First-principles data

According to DFT-LDA, WRu₂Si (P4/mmm, No. 123) has a formation energy of -0.39 eV/atom. According to r2SCAN meta-GGA, LaNiGa₃ (I4mm, No. 107) has a phonon-limited resistivity at 300 K of 23.1 μΩ cm. According to LAK, Pt₂CdGa (P4/mmm, No. 123) has a density of states within about 0.2 eV of the Fermi level of 0.273 states/eV per atom. At the DFT (PBEsol) level, Mo4Ir3Pt (Cmm2) shows a lowest optical phonon at the zone centre (negative if imaginary) of 109.9 cm⁻¹, an electron-phonon coupling constant λ of 0.361 and an electrons' mean free path at 300 K of 9.140 nm.